DFT results

Formula & Space group & System & Theory & Remark & Result \\
\hline
pseudomorphic Rh overlayer on Cu(100) & - & - & rev-vdW-DF2 & the same calculation in r2SCAN+rVV10 missed its lab check on wetting; a stack has a lower form in a 2×2 cell & energy per atom to add monolayer 1 from the unstrained bulk metal (negative if it wets) 0.54 eV; energy per atom to add monolayer 2 from the unstrained bulk metal 0.18 eV; change in surface energy from the first monolayer, against the bulk metal 1.32 J/m²; binding energy per atom of the first monolayer against free atoms (positive if bound) 5.58 eV; energy per atom to bury the first monolayer under the substrate's top layer -0.21 eV \\
amorphous Al$_2$O$_3$ with 7.2×10¹⁴ OH/cm² & - & reaction [C2H2N3]* + Mo(CO)6 → [C2H2N3]Mo(CO)5* + CO at a full inhibitor layer of 1,2,4-triazole (bound by triazole + OH* → C2H2N3* + H2O; 2.7 per nm²), 1.11 nm² cell & r2SCAN+rVV10 & not checked against measurements; one patch of a glass that a learned potential made; the slab has a lower form & reaction energy (from the separated reactants to the adsorbed products) 0.20 eV; reaction energy (from the separated reactants to the separated products) 0.41 eV \\
H/Mo(111) (bcc) with one H adatom per cell & - & 155 Å² surface cell & r²SCAN & - & mean Mo-H bond length between added atoms and the substrate 1.91 Å \\
substrate-free ZrO$_2$ film with a thickness of 8 cation layers, cut parallel to the (110) plane of the polar Pca21 crystal & - & polar axis c, with 3 NH3 taken up on each face per 37 Å² cell & LDA on r2SCAN+rVV10 geometries & not checked against measurements; some molecules are loosely bound and turn easily; sensitive to the arrangement of H & magnitude of the difference between its faces' vacuum levels 0.01 eV \\
interstitial O in amorphous InGaZnO4 of low density (5.24 g/cm³) & - & at a site where it rests at charge 0 as a peroxide ion, with O bonded to Ga at 1.86 Å, In at 2.18 Å, and O bonded to Zn at 2.02 Å, In at 2.18 Å & DD-PBE0 & a learned potential made the glass; not checked against measurements, and a related check on crystals missed; a single hole may be bound too weakly; one site in one model & effective correlation energy U -0.73 eV \\
HfF4(100) & - & reaction HfH2* + F* + SiH4(g) → HfH3* + SiH3F(g) at a top Hf atom (originally bonded to 6 F), 1.52 nm² cell & RPBE//r2SCAN+rVV10 & not checked against measurements & reaction energy of the ligand's uptake 0.82 eV \\
the gas-phase dissociative electron attachment e⁻ + Mo(CO)(NO) → Mo(CO)⁻ + NO & - & - & ωB97M-V//ωB97X-D3(BJ) & not checked against measurements; a ground state's spin is unsure; spin-contaminated & thermochemical threshold energy at 0 K 1.68 eV \\
tantalum carbide & Fm$\bar{3}$m, no. 225 & aluminum atoms randomly occupying tantalum lattice sites, 12.0 per 100 lattice sites, or 24% of the Ta sites & PBEsol & - & shortest distance from Al to the nearest Al 2.94 Å; shortest distance from Al to the nearest Ta 2.99 Å; shortest distance from Al to the nearest C 2.09 Å; shortest distance from Ta to the nearest Ta 3.05 Å; shortest distance from Ta to the nearest C 2.14 Å; shortest distance from C to the nearest C 3.02 Å \\
reaction HF* → F* + H* on Al-terminated θ-CuAl2(001) precovered with 10.9 F per nm² & - & 1.46 nm² cell & rev-vdW-DF2 & the layer has a lower arrangement that the search missed; the barrier may be too high, as the path starts above the reactants' lowest state; the surface itself rearranges; counts from the reactant's rearranged layer; the top may be too high, as its layer is in a higher form than the reactant's; the search may have missed a lower arrangement of the layer; may include a further rebuilding of the surface; the saddle is mainly another motion than the bond's breaking & F-H distance in the transition state (breaking bond) 0.95 Å; magnitude of the transition state's imaginary frequency (rigid slab) 48 cm-1; zero-point correction to the forward barrier -0.03 eV \\
the gas-phase ion-pair formation e⁻ + AlHCl2 → AlHCl⁺ + Cl⁻ + e⁻ & - & - & CCSD(T)//ωB97X-D3(BJ) & not checked against measurements & thermochemical threshold energy at 0 K 8.96 eV \\
neutral Se atom interacting with a neutral Zr atom in vacuum & - & lowest electronic state found, spin-unrestricted & scalar-relativistic LDA & unlike r2SCAN's & net number of unpaired spins (1.2 Å apart) 2; net number of unpaired spins (1.4 Å apart) 2; net number of unpaired spins (1.5 Å apart) 0.00; net number of unpaired spins (1.6 Å apart) 0.00; net number of unpaired spins (1.8 Å apart) 0.00; net number of unpaired spins (2 Å apart) 0.00 \\
trigonal lithium niobate & - & chromium replacing niobium, with the pure elements as reservoirs & r2SCAN with HSE06 band edges & not checked against measurements & formation energy with Fermi level in mid gap 4.55 eV; most stable charge with Fermi level in mid gap -1 e \\